First-principles data

[HSE06 hybrid DFT] CdBe3Se2Te2 (space group Fmm2, no. 42) (remark: doubtful: it includes the strain energy of another functional's geometry): E_mix (ref. Be2SeTe and Cd2SeTe, both P-4m2) = 50.52 meV atom⁻¹